DFT results

- SnCdAg<sub>2</sub>Te<sub>4</sub>(001) surface (space group I-42m, tetragonal): the study of adsorption in HSE06+D4 (starting from r2SCAN+rVV10's structures) ΔE<sub>ads</sub> of O (HSE06-D4) 1.94 eV, ΔE<sub>ads</sub> of S (HSE06-D4) 0.80 eV, E<sub>ads</sub>(O) − E<sub>ads</sub>(S) (HSE06+D4) 1.137 eV
- Cu2ZnSiS4 (space group Pc), (010) surface: the study of adsorption in HSE06+D4 (starting from r2SCAN's structures) ΔE<sub>ads</sub> of O (HSE06-D4) 1.89 eV, ΔE<sub>ads</sub> of S (HSE06-D4) 0.83 eV, E<sub>ads</sub>(O) − E<sub>ads</sub>(S) (HSE06+D4) 1.062 eV
- GeIrSe(100) surface (space group P2<sub>1</sub>, monoclinic): the study of adsorption in HSE06+D4 (starting from r2SCAN+rVV10's structures) ΔE<sub>ads</sub> of O (HSE06-D4) 1.20 eV, ΔE<sub>ads</sub> of S (HSE06-D4) -0.85 eV, E<sub>ads</sub>(O) − E<sub>ads</sub>(S) (HSE06+D4) 2.054 eV
- IrLaSb(101) surface (space group Pnma, orthorhombic): the study of adsorption in HSE06+D4 (starting from r2SCAN's structures) ΔE<sub>ads</sub> of O (HSE06-D4) -0.84 eV, ΔE<sub>ads</sub> of C (HSE06-D4) 3.24 eV, E<sub>ads</sub>(C) − E<sub>ads</sub>(O) (HSE06+D4) 4.07 eV
- Cd<sub>2</sub>GeP<sub>4</sub>(001) surface (space group Pnma, orthorhombic): the study of adsorption in HSE06+D4 (starting from r2SCAN's structures) ΔE<sub>ads</sub> of O (HSE06-D4) -0.02 eV
- CuNi<sub>4</sub>Nd(010) surface (space group Cmmm, orthorhombic): the study of adsorption in HSE06+D4 (starting from r2SCAN's structures) ΔE<sub>ads</sub> of O (HSE06-D4) -1.86 eV
- Ga<sub>2</sub>SrAs<sub>2</sub>(210) surface (space group P2/m, monoclinic): the study of adsorption in HSE06+D4 (starting from r2SCAN's structures) ΔE<sub>ads</sub> of O (HSE06-D4) -0.21 eV, ΔE<sub>ads</sub> of S (HSE06-D4) -0.77 eV, E<sub>ads</sub>(O) − E<sub>ads</sub>(S) (HSE06+D4) 0.556 eV
- MAX-phase GaTa<sub>2</sub>C(0001) surface: the study of adsorption in HSE06+D4 (starting from r2SCAN's structures) ΔE<sub>ads</sub> of O (HSE06-D4) -2.69 eV